Computed values

r2SCAN run on rhombohedral Ni₃Zn₃Ge (R3̄m, #166) finished: density = 8.143 g/cm³, mean distance to the nearest neighbour = 2.441 Å, lattice constant a = 7.956 Å, lattice constant c = 4.965 Å, mean distance from the Ge site to its 6 nearest neighbours = 2.441 Å
r2SCAN run on monoclinic TaNb₃SbN₃ (Cm, #8) finished: density = 8.936 g/cm³, mean distance to the nearest neighbour = 2.248 Å, lattice constant a = 10.59 Å, lattice constant b = 2.940 Å, lattice constant c = 8.129 Å, β of the conventional cell = 113.7 °
r²SCAN+D3(BJ) run on trigonal Sn₂ZrS₄Se₂ (P3m1, #156) finished: density = 4.754 g/cm³, mean distance to the nearest neighbour = 2.600 Å, lattice constant a = 3.710 Å, lattice constant c = 18.02 Å, mean distance from the Sn site to its 6 nearest neighbours = 2.608 Å
r2SCAN run on tetragonal AlNi₂ (I4/mmm, #139) finished: density = 7.100 g/cm³, mean distance to the nearest neighbour = 2.431 Å, lattice constant a = 2.801 Å, lattice constant c = 8.606 Å, mean distance from the Ni site to its 14 nearest neighbours = 2.610 Å
r2SCAN run on hexagonal SrSi₄O₉ (P6̄c2, #188) finished: density = 3.427 g/cm³, mean distance to the nearest neighbour = 1.700 Å, lattice constant a = 6.396 Å, lattice constant c = 9.408 Å, mean distance from Sr to its 6 nearest neighbours = 2.674 Å
PBEsol run on monoclinic Mo₂TaVC₂ (Cm, #8) finished: density = 10.10 g/cm³, mean distance to the nearest neighbour = 2.070 Å, lattice constant a = 9.707 Å, lattice constant b = 2.991 Å, lattice constant c = 5.160 Å, β of the conventional cell = 100.7 °
rVV10 run on monoclinic Hg₃Sb₂AsP₃ (Cm, #8) finished: density = 6.586 g/cm³, mean distance to the nearest neighbour = 2.802 Å, lattice constant a = 6.371 Å, lattice constant b = 11.04 Å, β of the conventional cell = 106.4 °, mean distance from As to its 3 nearest neighbours = 2.411 Å
r2SCAN run on trigonal ZnCd₅Se₆ (P31m, #157) finished: density = 5.494 g/cm³, mean distance to the nearest neighbour = 2.571 Å, lattice constant a = 7.414 Å, lattice constant c = 6.993 Å, mean distance from Cd to its 4 nearest neighbours = 2.655 Å, mean distance from Zn to its 4 nearest neighbours = 2.469 Å
r2SCAN run on cubic In₃Li (Pm3̄m, #221) finished: density = 6.356 g/cm³, mean distance to the nearest neighbour = 3.190 Å, lattice constant a = 4.511 Å, mean distance from the Li site to its 12 nearest neighbours = 3.190 Å
r2SCAN run on monoclinic ordered Al₀.₂₅In₀.₇₅P (Cm, #8) finished: density = 4.231 g/cm³, mean distance to the nearest neighbour = 2.461 Å, lattice constant a = 15.18 Å, lattice constant b = 4.087 Å, lattice constant c = 7.078 Å, β of the conventional cell = 117.7 °
r2SCAN run on Pt2Ni2Cu3Ru (Fmmm) finished: density = 13.24 g/cm³, mean distance to the nearest neighbour = 2.587 Å, lattice constant a = 7.179 Å, lattice constant b = 7.453 Å, lattice constant c = 7.496 Å, mean distance from Cu to its 12 nearest neighbours = 2.608 Å
r2SCAN run on rhombohedral In₂Ga₃P₃Bi₂ (R3m, #160) finished: density = 5.864 g/cm³, mean distance to the nearest neighbour = 2.513 Å, lattice constant a = 4.205 Å, lattice constant c = 52.69 Å, mean distance from the P site to its 4 nearest neighbours = 2.506 Å
r²SCAN+rVV10 run on monoclinic SnTi₂S₆ (C2/m, #12) finished: density = 3.542 g/cm³, mean distance to the nearest neighbour = 2.415 Å, lattice constant a = 12.03 Å, lattice constant b = 3.503 Å, lattice constant c = 10.06 Å, β of the conventional cell = 115.9 °
r2SCAN run on ZnTi (P4/nmm) finished: density = 6.103 g/cm³, mean distance to the nearest neighbour = 2.696 Å, lattice constant a = 2.866 Å, lattice constant c = 7.505 Å, mean distance from the Zn site to its 12 nearest neighbours = 2.752 Å
r2SCAN run on ZnCd3SeTe3 (Pmm2) finished: density = 5.639 g/cm³, mean distance to the nearest neighbour = 2.714 Å, lattice constant a = 4.464 Å, lattice constant b = 4.489 Å, lattice constant c = 12.70 Å, mean distance from the Zn site to its 4 nearest neighbours = 2.606 Å
r2SCAN run on tetragonal Tl₂PtBr₄Cl₂ (I4/mmm, #139) finished: density = 6.256 g/cm³, mean distance to the nearest neighbour = 2.677 Å, lattice constant a = 7.261 Å, lattice constant c = 10.01 Å, mean distance from Cl to its nearest neighbour = 2.334 Å, mean distance from Br to its nearest neighbour = 2.479 Å
r2SCAN run on Zn4TaNbN6 (C2) finished: density = 6.922 g/cm³, mean distance to the nearest neighbour = 1.956 Å, lattice constant a = 10.19 Å, lattice constant b = 5.826 Å, lattice constant c = 5.915 Å, β of the conventional cell = 122.2 °
r2SCAN run on tetragonal InAl₂P₃ (I4̄m2, #119) finished: density = 3.280 g/cm³, mean distance to the nearest neighbour = 2.404 Å, lattice constant a = 3.966 Å, lattice constant c = 16.85 Å, mean distance from the P site to its 4 nearest neighbours = 2.431 Å
r2SCAN run on cubic potassium hexafluorotantalate (KTaF₆) (Fm3̄m, #225) finished: density = 2.943 g/cm³, mean distance to the nearest neighbour = 1.999 Å, lattice constant a = 9.102 Å, shortest distance from Ta to another atom = 1.907 Å
r2SCAN run on trigonal BeZn₃S₄ (P3m1, #156) finished: density = 3.778 g/cm³, mean distance to the nearest neighbour = 2.248 Å, lattice constant a = 3.715 Å, lattice constant c = 12.26 Å, mean distance from the S site to its 4 nearest neighbours = 2.284 Å
r2SCAN run on trigonal LuScCu₂O₄ (P3̄m1, #164) finished: density = 6.273 g/cm³, mean distance to the nearest neighbour = 1.906 Å, lattice constant a = 3.324 Å, lattice constant c = 11.37 Å, mean distance from the Lu site to its 6 nearest neighbours = 2.202 Å
r2SCAN run on ScInY2N4 (Cm) finished: density = 6.091 g/cm³, mean distance to the nearest neighbour = 2.318 Å, lattice constant a = 11.11 Å, lattice constant b = 3.366 Å, lattice constant c = 5.818 Å, β of the conventional cell = 99.36 °
HSE06 run on tetragonal ScNaTe₂ (P4̄2₁m, #113) finished: density = 4.635 g/cm³, mean distance to the nearest neighbour = 2.897 Å, lattice constant a = 7.473 Å, lattice constant c = 4.146 Å, mean distance from the Na site to its 4 nearest neighbours = 2.954 Å
r2SCAN run on tetragonal BaNi₂Si₂O₇ (I4/mmm, #139) (remark: not the ground state) finished: density = 5.904 g/cm³, mean distance to the nearest neighbour = 1.927 Å, lattice constant a = 3.899 Å, lattice constant c = 15.64 Å, mean distance from the Si site to its 6 nearest neighbours = 1.881 Å
PBEsol run on tetragonal ZrTiPdIn (P4mm, #99) finished: density = 8.266 g/cm³, mean distance to the nearest neighbour = 2.817 Å, lattice constant a = 3.011 Å, lattice constant c = 7.985 Å, mean distance from the Pd site to its 12 nearest neighbours = 2.872 Å
r2SCAN run on tetragonal BaLaCuSe₄ (I4mm, #107) finished: density = 6.109 g/cm³, mean distance to the nearest neighbour = 2.759 Å, lattice constant a = 4.468 Å, lattice constant c = 17.86 Å, mean distance from the Se site to its first shell of neighbours = 2.650 Å
r2SCAN run on W3NbSi8 (P4/mmm) finished: density = 8.788 g/cm³, mean distance to the nearest neighbour = 2.611 Å, lattice constant a = 3.221 Å, lattice constant c = 15.83 Å, mean distance from the Nb site to its 10 nearest neighbours = 2.666 Å
PBEsol run on Mo3CuAl2 (Amm2) finished: density = 7.768 g/cm³, mean distance to the nearest neighbour = 2.632 Å, lattice constant a = 3.275 Å, lattice constant b = 4.126 Å, lattice constant c = 12.82 Å, mean distance from the Mo site to its first shell of neighbours = 2.779 Å
HSE06 run on monoclinic CaCu₂SeS (C2/m, #12) finished: density = 4.947 g/cm³, mean distance to the nearest neighbour = 2.508 Å, lattice constant a = 14.95 Å, lattice constant b = 4.018 Å, lattice constant c = 6.980 Å, β of the conventional cell = 117.0 °
r2SCAN run on trigonal K₃Ta₂AsO₉ (P3̄m1, #164) finished: density = 6.553 g/cm³, mean distance to the nearest neighbour = 2.078 Å, lattice constant a = 5.504 Å, lattice constant c = 6.744 Å, mean distance from the As site to its 6 nearest neighbours = 1.858 Å
r2SCAN run on hexagonal Ti₆ZnSb₂ (P6̄2m, #189) finished: density = 6.128 g/cm³, mean distance to the nearest neighbour = 2.679 Å, lattice constant a = 7.165 Å, lattice constant c = 3.633 Å, mean distance from the Zn site to its 6 nearest neighbours = 2.506 Å
r2SCAN run on WIrTiAl (F-43m) finished: density = 12.43 g/cm³, mean distance to the nearest neighbour = 2.694 Å, lattice constant a = 6.222 Å, mean distance from the W site to its 8 nearest neighbours = 2.694 Å